m-HfO2, nearest-neighbor Ti_{Hf}–Zr_{Hf} pair, charge +1, spin 1/2, about C1 symmetry, nucleus: O with 1 Zr at 2.03 Å and 2 Hf at 2.07 to 2.15 Å, 2.75 Å from the atom with the most spin by r2SCAN on HSE06 geometries → quadrupole coupling eQVzz/h of ¹⁷O 1.01 MHz, net spin on the atom (in its Voronoi cell) 0.052 electrons
cubic Y2O3 in Ia-3, cubic, nearest-neighbor Ge_{Y}–O_{i} pair, charge 0, spin 1/2, on the Y site with 6 O at a mean 2.28 Å, about C1 symmetry, nucleus: O with 4 Y at 2.24 to 2.38 Å and 1 O at 2.56 Å, 2.56 Å from the atom with the most spin by r2SCAN on HSE06 geometries (remark: this charge is never the stable one) → quadrupole coupling eQVzz/h of ¹⁷O -1.43 MHz, net spin on the atom (in its Voronoi cell) 0.049 electrons
β-Ga2O3, nearest-neighbor In_{Ga}–O_{i} pair, charge -1, spin 1/2, on the Ga site with 6 O at a mean 2.00 Å, about C1 symmetry, nucleus: O with 2 Ga at 2.02 to 2.10 Å, 2 O at 2.15 to 2.16 Å and 1 In at 2.29 Å, part of the defect and with the most spin by r2SCAN on HSE06 geometries (remark: this charge is never the stable one) → quadrupole coupling eQVzz/h of ¹⁷O -8.86 MHz, net spin on the atom (in its Voronoi cell) 0.627 electrons
monoclinic ZrO2 in P21/c, N on O's site next to interstitial F, charge -1, spin 1/2, on the O site with 3 Zr at a mean 2.09 Å, about C1 symmetry, nucleus: O with 3 Zr at 2.05 to 2.11 Å, 2.45 Å from the atom with the most spin by DD-PBE0 on HSE06 geometries (remark: this charge is never the stable one; the sign means little, as η is near 1) → quadrupole coupling eQVzz/h of ¹⁷O 0.63 MHz
HfZrO4 in Pc, Si on Hf's site next to W on Hf's site, polar orthorhombic phase, Hf and Zr in alternate (001) planes, charge 0, spin 1, about C1 symmetry, nucleus: O with 1 W at 2.08 Å, 2 Zr at 2.15 to 2.23 Å and 1 Hf at 2.24 Å, 2.08 Å from the atom with the most spin by DD-PBE0 on HSE06 geometries (remark: the sign means little, as η is near 1) → quadrupole coupling eQVzz/h of ¹⁷O 1.45 MHz
tetragonal SrTiO3 in I4/mcm, tetragonal, point defect Tc_{Ti}, charge +2, spin 1/2, about C1 symmetry, nucleus: O with 1 Tc at 1.87 Å, 1 Ti at 2.13 Å and 2 Sr at 2.73 to 2.75 Å, 1.87 Å from the atom with the most spin by DD-PBE0 on HSE06 geometries (remark: some of the distortion may be the host's own; the sign means little, as η is near 1) → quadrupole coupling eQVzz/h of ¹⁷O 2.83 MHz
rutile GeO2 in P42/mnm, Tc on Ge's site, charge +1, spin 1, about C2h symmetry, nucleus: O with 1 Tc at 1.91 Å and 2 Ge at 1.91 to 1.95 Å, 1.91 Å from the atom with the most spin, mean of 2 alike by r2SCAN on HSE06 geometries (remark: the ground state is unsure) → quadrupole coupling eQVzz/h of ¹⁷O 4.14 MHz, net spin on the atom (in its Voronoi cell) 0.055 electrons
MgO in Fm-3m, cubic, nearest-neighbor Li_{Mg}–N_{O} pair, charge 0, spin 1, about C2v symmetry, nucleus: O with 6 Mg at 2.09 to 2.11 Å, 3.01 Å from the atom with the most spin, mean of 2 alike by r2SCAN on HSE06 geometries → quadrupole coupling eQVzz/h of ¹⁷O -0.34 MHz, net spin on the atom (in its Voronoi cell) -0.004 electrons
theta-Al2O3, point defect Mg_{Al}, charge 0, spin 1/2, on the Al site with 6 O at a mean 1.93 Å, about C1 symmetry, nucleus: O with 3 Al at 1.77 to 1.87 Å, 2.64 Å from the atom with the most spin by r2SCAN on HSE06 geometries (remark: HSE06, which gave the structure, may spread the hole too far) → quadrupole coupling eQVzz/h of ¹⁷O 3.30 MHz, net spin on the atom (in its Voronoi cell) 0.062 electrons
HfSiO4 in I41/amd, Ni on Hf's site, charge 0, spin 1, about C1 symmetry, nucleus: O with 1 Si at 1.63 Å, 1 Hf at 2.06 Å and 1 Ni at 2.14 Å, 2.14 Å from the atom with the most spin by DFT-HSE06 (remark: the sign means little, as η is near 1) → quadrupole coupling eQVzz/h of ¹⁷O 3.36 MHz, field-gradient asymmetry η 0.93
low quartz (SiO2), point defect Ir_{i}, charge +2, spin 1/2, about C1 symmetry, nucleus: O with 2 Si at 1.63 to 1.66 Å and 1 Ir at 2.47 Å, 2.47 Å from the atom with the most spin by PBEsol on HSE06 geometries (remark: the sign means little, as η is near 1) → quadrupole coupling eQVzz/h of ¹⁷O 4.74 MHz
InGaZnO4 in P2/m, monoclinic, point defect Mn_{Ga}, Ga and Zn ordered in rows, charge -1, spin 5/2, about Cs symmetry, nucleus: O with 1 Mn at 2.08 Å and 3 In at 2.15 to 2.18 Å, 2.08 Å from the atom with the most spin by r2SCAN on HSE06 geometries → quadrupole coupling eQVzz/h of ¹⁷O 1.15 MHz, net spin on the atom (in its Voronoi cell) 0.064 electrons